substitutional C on the O site near the amorphous Al2O3/bixbyite In2O3(001) interface (in bixbyite In2O3, 2.5 Å from interface 1) was studied in HISS (remark: one site in one model; a metastable level in HSE06; the defect moves or rebonds away from this site; includes a wider rearrangement of the stack; an unsure charge correction; the same calculation in HSE06 missed its lab check), where its ε(+6/+4) relative to the valence band maximum of bixbyite In2O3 equals 2.75 eV.